Relaxed structures from a DFT study of interstitial O near the interface of SiO2 on 4H-SiC(11-20)

They can include metastable forms and reference structures, such as a clean host or a free molecule. Learned potentials proposed many of the starting structures, and made any amorphous part.

A periodic cell (C80H4O58Si106), relaxed in r2SCAN:
248
Lattice="10.6618 0 0 0 10.0772 0 0.455 0.5969 26.1351" pbc="T T T"
O 8.613 1.139 0.166
C 8.178 2.467 0.43
Si 2.777 0.148 0.61
C 2.819 2.066 0.572
Si 6.274 7.617 0.648
C 6.338 9.513 0.622
Si 1.013 2.609 0.746
Si 6.324 2.764 0.733
Si 4.55 5.186 0.727
C 4.502 7.065 0.675
C 0.929 4.493 0.78
C 6.321 4.62 0.804
Si 9.922 5.311 0.804
C 10.132 7.129 0.805
C 1.049 9.495 0.751
Si 8.133 9.826 0.759
Si 1.202 7.649 0.929
Si 9.034 2.806 2.146
Si 0.103 0.142 2.228
Si 5.426 0.16 2.155
C 0.098 2.033 2.242
C 5.469 2.042 2.229
Si 3.693 2.656 2.172
C 3.676 4.537 2.243
C 7.261 7.101 2.2
C 3.652 9.613 2.196
C 9.028 4.657 2.311
Si 1.904 5.143 2.294
Si 7.237 5.223 2.304
Si 3.714 7.709 2.27
Si 9.081 7.67 2.279
C 9.031 9.525 2.304
C 1.998 7.016 2.405
C 2.791 2.046 3.733
C 8.135 2.067 3.694
C 6.342 9.608 3.717
Si 2.79 0.156 3.751
Si 8.12 0.164 3.762
Si 1.006 2.658 3.783
Si 6.351 2.67 3.768
C 1.016 4.539 3.824
C 6.347 4.561 3.809
Si 4.574 5.187 3.783
Si 9.92 5.201 3.843
C 4.617 7.088 3.782
C 9.932 7.078 3.833
Si 1.039 7.707 3.845
Si 6.379 7.723 3.76
C 1.02 9.597 3.773
Si 0.126 0.153 5.315
Si 5.458 0.156 5.283
C 0.125 2.043 5.322
C 5.462 2.049 5.305
Si 3.681 2.671 5.288
Si 9.013 2.673 5.287
C 3.687 4.561 5.32
C 9.013 4.558 5.345
Si 1.913 5.187 5.345
Si 7.24 5.195 5.335
C 7.253 7.094 5.308
Si 3.701 7.712 5.316
Si 9.023 7.722 5.336
C 3.683 9.601 5.294
C 9.005 9.613 5.313
C 1.926 7.084 5.362
Si 2.794 0.156 6.84
Si 8.122 0.161 6.849
C 2.793 2.051 6.832
C 8.121 2.053 6.835
C 4.585 7.089 6.849
Si 6.357 7.717 6.845
C 6.346 9.605 6.832
Si 1.014 2.674 6.862
Si 6.345 2.675 6.851
C 1.02 4.562 6.877
C 6.351 4.565 6.867
Si 4.577 5.194 6.858
Si 9.906 5.195 6.872
C 9.912 7.093 6.868
Si 1.027 7.714 6.88
C 1.016 9.603 6.856
C 5.456 2.053 8.392
C 10.785 2.055 8.407
Si 3.678 2.675 8.377
Si 9.009 2.679 8.386
C 3.687 4.564 8.395
C 9.018 4.567 8.401
Si 1.913 5.196 8.411
Si 7.243 5.198 8.4
C 1.917 7.092 8.409
C 7.247 7.094 8.384
Si 3.693 7.714 8.383
Si 9.022 7.72 8.398
C 3.68 9.603 8.38
C 9.01 9.608 8.388
Si 5.456 10.236 8.379
Si 10.787 10.238 8.397
C 2.784 2.05 9.908
C 8.116 2.057 9.926
Si 6.34 2.679 9.94
C 6.356 4.567 9.939
Si 4.581 5.195 9.932
Si 9.913 5.2 9.931
C 4.588 7.089 9.908
C 9.919 7.096 9.931
Si 1.029 7.721 9.941
Si 6.362 7.719 9.919
C 1.009 9.613 9.938
C 6.342 9.609 9.921
Si 2.787 10.234 9.922
Si 8.119 10.239 9.925
Si 1.01 2.681 9.954
C 1.026 4.568 9.95
Si 3.664 2.673 11.441
C 7.276 7.098 11.448
Si 3.701 7.706 11.437
C 5.44 2.06 11.485
C 10.769 2.074 11.517
Si 8.999 2.685 11.466
C 3.693 4.555 11.469
C 9.031 4.573 11.463
Si 1.926 5.203 11.486
Si 7.253 5.201 11.471
C 1.926 7.097 11.469
Si 9.047 7.729 11.468
C 3.674 9.596 11.461
C 9.003 9.616 11.462
Si 5.439 10.245 11.46
Si 10.779 10.252 11.482
C 2.732 2.03 12.923
C 4.646 7.031 12.909
C 8.079 2.043 12.997
Si 6.326 2.684 13.043
C 6.375 4.566 13.027
Si 4.593 5.154 13.014
Si 9.947 5.227 12.979
C 9.95 7.11 13.012
Si 1.07 7.739 13.021
Si 6.38 7.734 12.96
C 0.995 9.615 13.018
C 6.301 9.625 12.993
Si 2.761 10.228 12.996
Si 8.079 10.223 12.994
Si 1.014 2.721 13.07
C 1.078 4.617 13.059
Si 3.562 2.591 14.449
Si 8.967 2.729 14.443
Si 3.855 7.677 14.408
C 9.033 4.609 14.485
Si 7.283 5.298 14.505
C 2.071 7.203 14.541
C 7.258 7.158 14.507
Si 9.017 7.7 14.537
C 3.718 9.518 14.486
C 8.983 9.555 14.476
Si 10.692 10.215 14.521
C 5.351 2.037 14.572
C 10.711 2.033 14.593
C 3.72 4.495 14.602
Si 1.988 5.323 14.612
Si 5.444 10.22 14.585
H 8.491 9.932 15.381
H 2.863 2.076 15.642
O 4.757 7.261 15.745
O 0.955 5.052 15.839
O 3.056 9.478 15.812
O 6.196 9.467 15.841
O 5.466 2.689 15.887
O 6.434 5.003 15.869
Si 10.009 5.311 15.925
O 9.697 6.922 15.862
O 0.556 9.465 15.874
O 8.431 2.339 15.96
O 0.32 2.429 16.003
Si 4.987 4.281 16.002
Si 6.294 7.82 15.979
Si 1.78 8.407 15.966
Si 9.659 2.804 16.945
O 9.585 4.423 17.226
O 4.365 4.617 17.441
O 6.948 7.499 17.432
O 1.661 7.604 17.351
O 9.635 2.058 18.34
Si 1.733 7.822 18.946
Si 7.172 8.156 18.911
Si 4.573 4.309 19.006
O 8.614 8.911 18.966
O 5.86 9.088 19.134
O 3.315 8.049 19.215
O 4.069 2.827 19.318
O 0.643 8.967 19.324
O 6.136 4.393 19.386
O 3.699 10.447 19.599
O 1.387 6.511 19.84
Si 4.41 9.047 19.846
Si 9.304 2.142 19.916
O 3.732 5.342 19.89
Si 9.85 9.248 19.986
O 7.2 7.118 20.138
O 1.749 2.04 20.244
O 7.763 2.503 20.191
Si 3.335 1.761 20.252
O 9.691 0.695 20.474
O 10.184 3.247 20.691
Si 6.888 3.762 20.678
Si 2.458 5.742 20.793
Si 0.999 3.018 21.285
O 1.743 4.443 21.408
O 7.762 4.93 21.359
O 9.771 8.428 21.367
O 4.603 8.685 21.411
Si 7.177 6.416 21.595
O 3.774 1.758 21.805
O 5.808 3.312 21.773
O 3.013 6.656 22.013
O 5.651 6.387 22.147
Si 4.409 7.399 22.377
Si 5.048 2.22 22.668
O 8.066 7.147 22.723
O 0.999 2.34 22.764
Si 9.061 8.415 22.811
O 6.012 0.973 22.966
O 8.201 9.74 23.166
Si 7.297 0.777 23.933
O 8.112 2.193 23.936
O 4.403 7.901 23.91
O 10.244 8.17 23.91
O 10.106 3.951 23.985
O 4.556 2.869 24.052
Si 0.882 3.213 24.118
O 2.272 4.061 24.294
O 7.577 4.749 24.313
Si 8.67 3.549 24.647
Si 3.649 3.66 25.111
O 7.294 7.44 25.413
Si 3.949 8.345 25.38
Si 10.362 8.753 25.409
O 6.544 10.546 25.376
O 4.324 5.085 25.534
Si 7.713 5.87 25.491
O 3.877 9.985 25.481
O 0.79 2.498 25.564
O 0.831 9.952 25.572
H 6.036 2.898 25.699
O 9.325 5.762 25.706
O 2.454 7.751 25.701
O 8.957 9.469 25.654
H 1.899 5.499 26.043

A periodic cell (C80H4O58Si106, charge +1, net moment 1 μB), relaxed in r2SCAN:
248
Lattice="10.6618 0 0 0 10.0772 0 0.455 0.5969 26.1351" pbc="T T T"
C 1.25 9.394 0.189
Si 2.99 0.114 0.476
C 8.14 2.115 0.522
C 2.837 2.035 0.558
C 6.485 9.517 0.598
Si 8.184 0.212 0.72
Si 4.612 5.161 0.726
C 4.614 7.046 0.663
C 10.111 7.24 0.708
Si 6.393 7.622 0.661
Si 1.019 2.598 0.771
Si 6.361 2.716 0.762
C 0.951 4.507 0.79
C 6.372 4.586 0.816
Si 9.936 5.337 0.794
Si 1.263 7.474 0.772
O 0.358 9.993 0.938
C 3.676 9.608 2.139
Si 5.479 0.151 2.156
Si 3.711 2.654 2.181
Si 9.008 2.759 2.156
C 3.701 4.543 2.236
C 7.301 7.118 2.223
Si 3.759 7.705 2.231
Si 9.073 7.788 2.248
C 5.478 2.037 2.251
C 0.108 2.118 2.318
C 9.038 4.643 2.28
Si 1.935 5.15 2.295
Si 7.261 5.235 2.314
C 2.006 7.058 2.343
C 8.953 9.669 2.32
Si 10.641 0.29 2.484
Si 2.804 0.184 3.73
C 2.799 2.071 3.734
C 8.127 2.101 3.737
C 6.323 9.619 3.745
Si 8.071 0.205 3.817
Si 1.028 2.723 3.83
Si 6.35 2.694 3.793
C 1.035 4.596 3.83
C 6.358 4.584 3.814
Si 4.588 5.202 3.79
Si 9.92 5.229 3.822
C 4.62 7.103 3.767
C 9.931 7.127 3.784
Si 1.041 7.73 3.819
Si 6.389 7.737 3.772
C 1.028 9.623 3.793
Si 5.448 0.179 5.303
C 0.134 2.077 5.341
C 5.464 2.072 5.32
Si 3.69 2.695 5.303
Si 9.017 2.709 5.311
C 3.694 4.585 5.32
C 9.027 4.595 5.337
Si 7.249 5.219 5.346
C 1.93 7.118 5.339
C 7.261 7.116 5.312
Si 3.707 7.737 5.31
Si 9.029 7.748 5.33
C 3.678 9.625 5.28
C 9.008 9.641 5.325
Si 0.13 0.185 5.362
Si 1.926 5.225 5.357
Si 2.798 0.181 6.845
C 2.798 2.075 6.837
C 8.128 2.08 6.848
C 4.588 7.114 6.84
C 6.347 9.629 6.838
Si 8.124 0.187 6.869
Si 1.023 2.703 6.885
Si 6.351 2.7 6.868
C 1.03 4.591 6.879
C 6.359 4.588 6.871
Si 4.585 5.218 6.865
Si 9.916 5.224 6.877
C 9.92 7.12 6.858
Si 1.034 7.739 6.879
Si 6.363 7.74 6.853
C 1.022 9.627 6.871
C 5.461 2.076 8.4
C 10.791 2.079 8.417
Si 3.685 2.698 8.388
Si 9.015 2.704 8.402
C 3.694 4.587 8.395
C 9.025 4.592 8.4
Si 1.921 5.22 8.42
Si 7.25 5.221 8.409
C 1.923 7.116 8.402
C 7.253 7.116 8.384
Si 3.698 7.737 8.384
Si 9.027 7.742 8.402
C 3.685 9.625 8.378
C 9.014 9.631 8.396
Si 5.461 10.258 8.391
Si 10.79 10.263 8.416
C 2.79 2.07 9.911
C 8.122 2.078 9.935
C 6.363 4.588 9.942
Si 4.587 5.216 9.939
Si 9.919 5.222 9.939
C 4.593 7.11 9.904
C 9.925 7.116 9.929
Si 1.034 7.742 9.944
Si 6.367 7.74 9.925
C 1.014 9.633 9.945
C 6.346 9.629 9.926
Si 2.792 10.255 9.928
Si 8.123 10.26 9.938
Si 1.016 2.702 9.967
Si 6.346 2.7 9.951
C 1.032 4.589 9.953
Si 3.671 2.692 11.448
C 7.281 7.116 11.447
Si 3.705 7.724 11.438
C 5.446 2.078 11.49
C 10.775 2.092 11.523
Si 9.005 2.703 11.478
C 3.698 4.573 11.469
C 9.036 4.591 11.467
Si 1.932 5.222 11.493
Si 7.259 5.219 11.478
C 1.93 7.115 11.467
Si 9.051 7.747 11.473
C 3.679 9.614 11.462
C 9.008 9.633 11.468
Si 5.443 10.263 11.468
Si 10.783 10.27 11.493
C 2.737 2.046 12.924
C 4.649 7.047 12.905
C 8.086 2.058 13.006
C 6.379 4.581 13.029
Si 4.598 5.17 13.017
Si 9.951 5.242 12.987
C 9.953 7.125 13.014
Si 6.384 7.75 12.96
Si 1.072 7.754 13.023
C 0.998 9.63 13.023
C 6.305 9.64 12.997
Si 2.764 10.244 13.002
Si 8.084 10.238 13.004
Si 1.02 2.736 13.078
Si 6.332 2.699 13.051
C 1.081 4.633 13.062
Si 3.854 7.69 14.404
Si 3.567 2.604 14.452
Si 8.975 2.741 14.457
C 9.036 4.62 14.493
Si 7.286 5.31 14.51
C 2.073 7.216 14.539
C 7.262 7.169 14.502
Si 9.02 7.712 14.543
C 3.72 9.532 14.489
C 8.987 9.568 14.483
Si 10.697 10.228 14.53
C 5.356 2.049 14.576
C 10.721 2.046 14.599
C 3.724 4.508 14.599
Si 1.991 5.337 14.615
Si 5.447 10.232 14.591
H 8.496 9.945 15.389
H 2.867 2.089 15.644
O 4.754 7.267 15.738
O 0.96 5.065 15.842
O 3.059 9.488 15.816
O 6.197 9.472 15.844
O 5.471 2.703 15.889
O 6.432 5.019 15.873
Si 10.014 5.321 15.935
O 9.698 6.931 15.869
O 0.559 9.474 15.881
O 8.449 2.345 15.977
O 0.339 2.439 16.007
Si 4.985 4.294 15.999
Si 6.29 7.824 15.966
Si 1.784 8.416 15.968
Si 9.684 2.807 16.956
O 9.601 4.426 17.238
O 1.664 7.602 17.347
O 4.343 4.615 17.434
O 6.94 7.478 17.412
O 9.686 2.049 18.349
Si 1.733 7.767 18.946
Si 7.165 8.121 18.889
O 8.607 8.874 18.945
Si 4.543 4.241 18.983
O 5.854 9.05 19.136
O 3.317 7.976 19.229
O 4.035 2.749 19.256
O 6.11 4.303 19.356
O 0.639 8.897 19.36
O 3.663 10.377 19.636
O 1.38 6.444 19.821
Si 4.406 8.989 19.847
Si 9.307 2.075 19.914
O 3.708 5.241 19.912
Si 9.832 9.182 19.98
O 7.749 2.4 20.143
O 7.205 7.057 20.097
Si 3.3 1.718 20.226
O 1.716 2.007 20.234
O 9.693 0.628 20.475
Si 6.883 3.663 20.625
O 10.145 3.169 20.753
Si 2.434 5.678 20.791
Si 0.978 2.967 21.301
O 7.774 4.83 21.286
O 1.695 4.404 21.435
O 9.687 8.345 21.353
O 4.626 8.608 21.407
Si 7.155 6.297 21.516
O 3.728 1.77 21.786
O 5.827 3.239 21.757
O 5.62 6.239 22.037
O 2.998 6.601 22.009
Si 4.43 7.293 22.324
Si 5.01 2.195 22.645
O 8.001 6.994 22.706
O 1.028 2.289 22.789
Si 8.931 8.303 22.765
O 5.921 0.918 22.978
O 8.031 9.584 23.137
Si 7.223 0.676 23.893
O 8.127 2.026 23.912
O 4.544 7.758 23.873
O 10.051 8.139 23.932
O 4.54 2.863 24.035
O 10.067 3.809 24.038
Si 0.882 3.164 24.132
O 2.249 4.051 24.325
O 7.618 4.56 24.434
Si 8.678 3.308 24.729
Si 3.653 3.662 25.096
O 1.173 9.682 25.103
Si 4.103 8.235 25.325
Si 10.324 8.9 25.302
O 4.066 9.885 25.39
O 6.559 10.494 25.375
O 4.355 5.064 25.543
Si 7.793 5.79 25.501
O 7.494 7.417 25.467
O 0.786 2.467 25.598
O 2.614 7.578 25.639
O 9.313 10.13 25.557
H 6.045 2.879 25.731
O 9.405 5.658 25.687
H 1.929 5.467 26.038

A periodic cell (C80H4O58Si106, charge +2), relaxed in r2SCAN:
248
Lattice="10.6618 0 0 0 10.0772 0 0.455 0.5969 26.1351" pbc="T T T"
C 1.234 9.403 0.187
Si 2.997 0.118 0.482
C 8.138 2.116 0.521
C 2.835 2.035 0.556
C 6.481 9.517 0.596
Si 8.18 0.216 0.716
Si 4.611 5.162 0.722
C 4.611 7.048 0.662
C 10.108 7.242 0.707
Si 6.392 7.622 0.659
Si 1.018 2.605 0.767
Si 6.359 2.717 0.758
C 0.95 4.512 0.788
C 6.371 4.588 0.814
Si 9.933 5.335 0.791
Si 1.26 7.461 0.776
O 0.355 10.009 0.934
C 3.676 9.609 2.141
Si 5.48 0.153 2.155
Si 3.711 2.655 2.182
Si 9.005 2.76 2.152
C 3.7 4.544 2.235
C 7.299 7.119 2.223
Si 3.76 7.706 2.23
Si 9.069 7.788 2.247
C 5.477 2.038 2.251
C 0.107 2.122 2.315
C 9.036 4.644 2.279
Si 1.935 5.149 2.293
Si 7.258 5.236 2.311
C 2.006 7.059 2.345
C 8.954 9.669 2.315
Si 10.64 0.296 2.487
Si 2.804 0.186 3.73
C 2.799 2.072 3.734
C 8.127 2.102 3.736
C 6.324 9.62 3.744
Si 8.072 0.207 3.817
Si 1.028 2.725 3.828
Si 6.349 2.696 3.79
C 1.033 4.598 3.829
C 6.357 4.584 3.814
Si 4.587 5.203 3.788
Si 9.918 5.23 3.82
C 4.62 7.104 3.768
C 9.929 7.129 3.784
Si 1.039 7.732 3.819
Si 6.388 7.737 3.77
C 1.027 9.624 3.792
Si 5.448 0.181 5.301
C 0.133 2.079 5.341
C 5.463 2.073 5.32
Si 3.689 2.697 5.301
Si 9.016 2.711 5.309
C 3.693 4.587 5.321
C 9.025 4.596 5.338
Si 7.248 5.221 5.343
C 1.928 7.12 5.34
C 7.259 7.117 5.313
Si 3.706 7.738 5.308
Si 9.028 7.749 5.329
C 3.678 9.627 5.28
C 9.008 9.642 5.326
Si 0.13 0.187 5.361
Si 1.925 5.227 5.355
Si 2.797 0.183 6.842
C 2.796 2.076 6.837
C 8.127 2.082 6.849
C 4.587 7.116 6.841
C 6.347 9.63 6.839
Si 8.123 0.188 6.867
Si 1.022 2.706 6.882
Si 6.35 2.702 6.864
C 1.028 4.593 6.88
C 6.357 4.59 6.871
Si 4.584 5.221 6.862
Si 9.915 5.226 6.874
C 9.919 7.122 6.859
Si 1.033 7.741 6.877
Si 6.362 7.742 6.851
C 1.022 9.629 6.872
C 5.459 2.076 8.4
C 10.789 2.081 8.417
Si 3.683 2.7 8.383
Si 9.014 2.707 8.398
C 3.693 4.588 8.396
C 9.024 4.593 8.402
Si 1.919 5.223 8.416
Si 7.249 5.224 8.405
C 1.923 7.118 8.404
C 7.252 7.118 8.385
Si 3.698 7.739 8.382
Si 9.027 7.744 8.4
C 3.685 9.627 8.38
C 9.014 9.633 8.398
Si 5.46 10.259 8.389
Si 10.789 10.265 8.413
C 2.787 2.072 9.91
C 8.12 2.079 9.937
Si 6.346 2.703 9.943
C 6.361 4.589 9.943
Si 4.587 5.22 9.934
Si 9.919 5.225 9.936
C 4.593 7.112 9.906
C 9.925 7.118 9.93
Si 1.034 7.744 9.942
Si 6.368 7.741 9.923
C 1.014 9.636 9.946
C 6.347 9.63 9.928
Si 2.791 10.256 9.925
Si 8.123 10.261 9.936
Si 1.013 2.706 9.962
C 1.031 4.592 9.954
Si 3.666 2.696 11.438
C 7.283 7.115 11.449
Si 3.705 7.727 11.437
C 5.441 2.076 11.489
C 10.773 2.094 11.526
Si 9.002 2.708 11.474
C 3.697 4.577 11.471
C 9.036 4.592 11.47
Si 1.93 5.226 11.489
Si 7.261 5.221 11.472
C 1.931 7.118 11.469
Si 9.054 7.748 11.473
C 3.679 9.617 11.465
C 9.009 9.635 11.469
Si 5.444 10.261 11.466
Si 10.783 10.272 11.491
C 2.738 2.048 12.924
C 4.652 7.052 12.91
C 8.079 2.056 13.016
Si 6.33 2.703 13.026
C 6.377 4.578 13.032
Si 4.6 5.174 13.012
Si 9.952 5.246 12.989
C 9.956 7.128 13.018
Si 6.391 7.745 12.962
Si 1.075 7.759 13.022
C 1 9.635 13.025
C 6.31 9.638 12.998
Si 2.766 10.247 12.997
Si 8.09 10.236 13.006
Si 1.013 2.744 13.074
C 1.084 4.637 13.063
Si 3.549 2.62 14.446
Si 3.867 7.685 14.415
Si 8.974 2.746 14.464
C 9.041 4.623 14.496
Si 7.294 5.307 14.512
C 2.081 7.229 14.541
C 7.264 7.165 14.509
Si 9.026 7.712 14.549
C 3.717 9.546 14.502
C 8.989 9.569 14.488
Si 10.701 10.23 14.532
C 5.356 2.039 14.605
C 10.723 2.05 14.601
C 3.727 4.511 14.601
Si 1.991 5.344 14.614
Si 5.476 10.215 14.595
H 8.503 9.949 15.395
H 2.876 2.096 15.651
O 4.759 7.264 15.748
O 0.966 5.075 15.843
O 3.067 9.502 15.809
O 5.5 2.698 15.864
O 6.437 5 15.873
Si 10.018 5.324 15.943
O 9.705 6.935 15.872
O 0.568 9.486 15.885
O 6.206 9.462 15.853
O 8.453 2.347 15.981
O 0.341 2.446 15.999
Si 4.98 4.307 16.004
Si 6.301 7.813 15.983
Si 1.785 8.424 15.979
Si 9.688 2.807 16.966
O 9.607 4.427 17.24
O 1.674 7.606 17.349
O 4.336 4.59 17.435
O 6.949 7.462 17.421
O 9.695 2.043 18.35
Si 7.167 8.114 18.901
O 8.609 8.866 18.945
Si 4.542 4.227 18.994
Si 1.736 7.762 18.955
O 5.853 9.043 19.126
O 3.322 7.965 19.229
O 4.038 2.733 19.253
O 6.11 4.296 19.349
O 0.64 8.891 19.359
O 3.658 10.366 19.636
O 1.379 6.435 19.819
Si 4.409 8.981 19.849
Si 9.309 2.069 19.917
O 3.703 5.229 19.911
Si 9.833 9.176 19.983
O 7.75 2.395 20.132
O 7.202 7.054 20.109
Si 3.297 1.706 20.228
O 1.714 2.005 20.231
O 9.693 0.621 20.475
Si 6.884 3.656 20.622
O 10.144 3.165 20.754
Si 2.432 5.671 20.794
Si 0.978 2.961 21.302
O 7.772 4.822 21.285
O 1.694 4.398 21.44
O 9.684 8.337 21.352
O 4.636 8.6 21.406
Si 7.155 6.287 21.525
O 5.823 3.229 21.746
O 3.723 1.762 21.787
O 5.62 6.228 22.047
O 2.999 6.598 22.007
Si 4.431 7.287 22.325
Si 5.008 2.189 22.641
O 8.004 6.983 22.713
O 1.026 2.283 22.79
Si 8.93 8.296 22.765
O 5.916 0.912 22.977
O 8.028 9.576 23.14
Si 7.217 0.67 23.89
O 8.122 2.02 23.914
O 4.541 7.759 23.872
O 10.055 8.137 23.929
O 4.54 2.863 24.03
O 10.063 3.808 24.035
Si 0.879 3.164 24.128
O 2.245 4.051 24.324
O 7.615 4.558 24.433
Si 8.674 3.305 24.722
Si 3.652 3.663 25.087
O 1.17 9.69 25.11
Si 4.101 8.238 25.322
Si 10.314 8.898 25.299
O 4.054 9.889 25.39
O 6.551 10.489 25.375
O 4.351 5.064 25.543
Si 7.792 5.791 25.496
O 7.494 7.419 25.467
O 0.782 2.472 25.598
O 2.609 7.587 25.637
O 9.31 10.13 25.558
H 6.042 2.877 25.73
O 9.404 5.663 25.684
H 1.928 5.47 26.034

A periodic cell (C80H4O58Si106), relaxed in r2SCAN:
248
Lattice="10.6618 0 0 0 10.0772 0 0.455 0.5969 26.1351" pbc="T T T"
C 1.307 9.332 0.232
Si 2.944 0.109 0.433
C 8.132 2.118 0.527
C 2.828 2.047 0.559
C 6.48 9.524 0.601
Si 8.186 0.208 0.721
Si 4.601 5.167 0.736
C 4.607 7.045 0.676
C 10.104 7.242 0.717
Si 6.38 7.628 0.663
Si 1.004 2.584 0.786
Si 6.354 2.718 0.768
C 0.936 4.498 0.802
C 6.362 4.587 0.827
Si 9.935 5.357 0.797
Si 1.27 7.542 0.766
O 0.366 10.014 0.953
C 3.662 9.616 2.131
Si 5.457 0.152 2.151
Si 3.695 2.658 2.173
Si 9.001 2.767 2.161
C 3.688 4.544 2.243
C 7.29 7.126 2.227
Si 3.735 7.712 2.231
Si 9.073 7.796 2.235
C 5.465 2.04 2.255
C 0.087 2.125 2.339
C 9.026 4.652 2.286
Si 1.919 5.16 2.297
Si 7.252 5.244 2.317
C 1.993 7.046 2.349
C 8.933 9.675 2.331
Si 10.633 0.283 2.458
Si 2.787 0.185 3.715
C 2.784 2.075 3.735
C 8.11 2.107 3.744
Si 8.055 0.21 3.813
Si 1.009 2.728 3.83
Si 6.335 2.699 3.79
C 1.022 4.597 3.84
C 6.344 4.589 3.819
Si 4.573 5.208 3.786
Si 9.91 5.235 3.821
C 4.607 7.109 3.773
C 9.918 7.132 3.79
Si 1.032 7.732 3.809
Si 6.375 7.744 3.768
C 1.011 9.626 3.8
C 6.305 9.625 3.75
Si 5.431 0.183 5.298
C 0.118 2.08 5.35
C 5.447 2.076 5.324
Si 3.673 2.698 5.296
Si 9.003 2.713 5.309
C 3.68 4.589 5.324
C 9.013 4.599 5.343
Si 7.235 5.225 5.343
C 1.916 7.123 5.346
C 7.247 7.121 5.316
Si 3.692 7.742 5.305
Si 9.017 7.754 5.324
C 3.662 9.63 5.281
C 8.993 9.646 5.33
Si 0.118 0.187 5.353
Si 1.912 5.231 5.354
Si 2.782 0.184 6.838
C 2.783 2.079 6.84
C 4.575 7.119 6.844
Si 6.349 7.745 6.849
C 6.332 9.634 6.841
Si 8.11 0.191 6.864
C 8.113 2.085 6.853
Si 1.007 2.707 6.882
Si 6.336 2.704 6.864
C 1.016 4.596 6.884
C 6.345 4.593 6.874
Si 4.571 5.223 6.861
Si 9.902 5.229 6.874
C 9.906 7.125 6.862
Si 1.02 7.744 6.875
C 1.007 9.632 6.876
C 5.446 2.08 8.403
C 10.776 2.084 8.422
Si 3.669 2.702 8.384
Si 9 2.708 8.4
C 3.68 4.591 8.398
C 9.011 4.596 8.404
Si 1.906 5.225 8.417
Si 7.236 5.226 8.406
C 1.909 7.12 8.407
C 7.239 7.121 8.387
Si 3.685 7.742 8.381
Si 9.014 7.747 8.398
C 3.671 9.63 8.38
C 8.999 9.636 8.4
Si 5.446 10.262 8.387
Si 10.776 10.267 8.412
C 2.775 2.075 9.913
C 8.107 2.082 9.938
Si 6.331 2.704 9.948
C 6.349 4.593 9.944
Si 4.573 5.22 9.936
Si 9.905 5.226 9.936
C 4.579 7.114 9.907
C 9.911 7.121 9.932
Si 1.02 7.746 9.942
Si 6.354 7.744 9.922
C 1 9.638 9.948
C 6.332 9.634 9.928
Si 2.778 10.259 9.925
Si 8.109 10.264 9.935
Si 1.001 2.707 9.965
C 1.018 4.594 9.956
Si 3.656 2.696 11.446
C 7.267 7.12 11.449
Si 3.691 7.729 11.437
C 5.432 2.083 11.491
C 10.76 2.097 11.526
Si 8.99 2.708 11.477
C 3.684 4.578 11.472
C 9.022 4.596 11.469
Si 1.917 5.226 11.492
Si 7.245 5.223 11.476
C 1.917 7.12 11.47
Si 9.038 7.751 11.471
C 3.664 9.619 11.464
C 8.993 9.638 11.47
Si 5.429 10.268 11.466
Si 10.769 10.274 11.491
C 2.722 2.051 12.926
C 4.636 7.051 12.908
C 8.071 2.063 13.008
Si 6.318 2.704 13.049
C 6.365 4.586 13.03
Si 4.584 5.174 13.016
Si 9.937 5.247 12.986
C 9.94 7.129 13.016
Si 1.059 7.759 13.023
Si 6.37 7.754 12.959
C 0.984 9.635 13.025
C 6.292 9.645 12.997
Si 2.75 10.248 13
Si 8.07 10.243 13.003
Si 1.005 2.741 13.077
C 1.068 4.638 13.064
Si 3.841 7.696 14.405
Si 3.554 2.609 14.451
Si 8.96 2.746 14.457
C 9.022 4.625 14.494
Si 7.272 5.315 14.509
C 2.06 7.221 14.542
C 7.248 7.174 14.504
Si 9.007 7.716 14.542
C 3.706 9.537 14.489
C 8.973 9.572 14.484
Si 10.683 10.232 14.529
C 5.342 2.054 14.574
C 10.706 2.051 14.601
C 3.711 4.513 14.601
Si 1.978 5.341 14.615
Si 5.433 10.237 14.589
H 8.482 9.948 15.39
H 2.856 2.095 15.645
O 4.742 7.275 15.74
O 0.946 5.07 15.843
O 3.046 9.495 15.816
O 6.184 9.48 15.843
O 5.46 2.706 15.888
O 6.419 5.023 15.873
Si 10 5.325 15.934
O 9.684 6.936 15.869
O 0.546 9.48 15.882
O 0.323 2.443 16.01
O 8.434 2.351 15.977
Si 4.973 4.297 16.001
Si 6.278 7.832 15.968
Si 1.771 8.422 15.97
Si 9.666 2.811 16.96
O 9.586 4.432 17.238
O 4.333 4.614 17.436
O 6.933 7.49 17.411
O 1.651 7.611 17.35
O 9.663 2.054 18.351
Si 7.155 8.125 18.895
Si 4.533 4.247 18.989
Si 1.72 7.778 18.951
O 8.596 8.881 18.953
O 5.843 9.051 19.138
O 3.303 7.997 19.228
O 4.006 2.764 19.265
O 6.102 4.296 19.352
O 0.622 8.903 19.362
O 3.67 10.392 19.642
O 1.372 6.45 19.817
Si 9.296 2.083 19.922
O 3.707 5.266 19.901
Si 4.398 8.996 19.86
Si 9.818 9.186 19.997
O 7.196 7.052 20.09
Si 3.291 1.724 20.245
O 1.704 1.997 20.247
O 7.739 2.406 20.153
O 9.683 0.635 20.477
Si 6.869 3.669 20.635
O 10.142 3.179 20.745
Si 2.43 5.686 20.788
Si 0.97 2.969 21.309
O 7.763 4.838 21.283
O 1.698 4.402 21.413
O 9.675 8.35 21.363
O 4.616 8.609 21.414
Si 7.144 6.305 21.52
O 3.724 1.776 21.798
O 5.805 3.253 21.756
O 5.605 6.239 22.022
O 2.987 6.609 22.004
Si 4.42 7.294 22.339
Si 5.003 2.208 22.665
O 7.982 7.01 22.701
O 1.018 2.303 22.792
Si 8.924 8.313 22.788
O 5.927 0.94 22.981
O 8.019 9.601 23.124
Si 7.23 0.693 23.903
O 8.132 2.045 23.904
O 4.543 7.741 23.881
O 10.029 8.141 23.949
O 4.529 2.879 24.044
O 10.059 3.824 24.026
Si 0.874 3.178 24.143
O 2.245 4.06 24.316
O 7.608 4.568 24.438
Si 8.678 3.322 24.738
Si 3.638 3.674 25.115
O 1.171 9.686 25.073
Si 4.082 8.224 25.337
Si 10.366 8.928 25.307
O 4.109 9.867 25.386
O 6.571 10.521 25.38
O 4.357 5.073 25.545
Si 7.784 5.792 25.515
O 7.476 7.415 25.469
O 0.766 2.487 25.6
O 9.3 10.129 25.555
H 6.037 2.888 25.736
O 9.392 5.644 25.701
O 2.62 7.529 25.653
H 1.92 5.471 26.059
